[PBEsol on HSE06 geometries] diamond (carbon), substitutional vanadium dopant, charge -1, spin 1, about Td symmetry, nucleus: V with 12 C at 1.82 to 2.57 Å, part of the defect and with the most spin (remark: transition-metal guests' couplings missed their lab check; the orbital term is left out, and may be large): ⁵¹V anisotropic hyperfine coupling constant b (A∥ = A_iso + 2b) = 0.00 MHz